Computed values

Formula; Case; Functional; Remark; Energy of formation for charge state +1 [eV]; Energy of formation for charge state -1 [eV]
O-site N dopant in amorphous InGaZnO (In/Ga/Zn = 2/1/1); O site, d(O–Zn) = 1.92, 2.02 Å and d(O–In) = 2.09, 2.15 Å in the defect-free cell, EF = E_CBM, chemical potentials from ½N₂ and ½O₂; HISS; "a learned potential made the glass; not checked against measurements, and a related check on crystals missed; one site in one model"; 6.07; 3.45